Computed values

PBEsol on r2SCAN+rVV10 geometries gives tetragonal-phase (P4mm) PbTiO3(001) with SrO-terminated SrRuO3(001) top and bottom contacts shorted together (TiO2-terminated film of 17 cation planes, cubic perovskite SrRuO3 electrodes coherently strained to the film, sharp interfaces, monodomain) (remark: the same calculation in r2SCAN+rVV10 missed its lab check; sensitive to spin; carriers spilled into the film in r2SCAN+rVV10, so barriers and fields reflect a pinned band edge, not the interface; includes any change in the interface's bonding) a change in the interfacial barrier E_C − E_F on ferroelectric switching (P away from minus toward the electrode) of 1.28 eV.

r2SCAN predicts that an O atom (bonded to 3 In and 1 Ga; 3.06 Å from the defect) at an O vacancy (charge 0; the missing O was bonded to 3 In; nearest metals In at 1.8 Å, In at 2.2 Å, In at 2.3 Å, In at 2.8 Å and Ga at 3.8 Å) in a-In-Ga-O (cation ratio In:Ga = 3:1) (remark: such values missed their lab check; a learned potential made the glass) has a ¹⁷O quadrupolar coupling constant C_Q of -2.94 MHz and a quadrupolar asymmetry parameter η_Q of 0.61.

transition-state theory on optB88-vdW//r2SCAN+rVV10 predicts that HfCl4 adsorbed on a full inhibitor layer of benzenethiol (bound by PhSH → C6H5* + S* + ½ H2; 2.0 per nm²), less one molecule per cell, on W(110) (clean surface) (supercell area of 1.48 nm²) (remark: not checked against measurements; with estimated vibrations) has an Arrhenius activation energy for molecular desorption (250 °C) of 2.32 eV, a log10 of the molecular desorption rate constant in s⁻¹ at 150 °C of -9.3, a log10 of the molecular desorption rate constant in s⁻¹ at 250 °C of -4.0 and a log10 of the molecular desorption rate constant in s⁻¹ at 350 °C of -0.5.

HSE06 gives the adsorbed O atom on suspended monolayer GeSe with the puckered, black-phosphorus-like structure (remark: the same atoms are lower as another defect; not checked against measurements) a neutral defect formation energy referenced to O2 gas of -1.16 eV.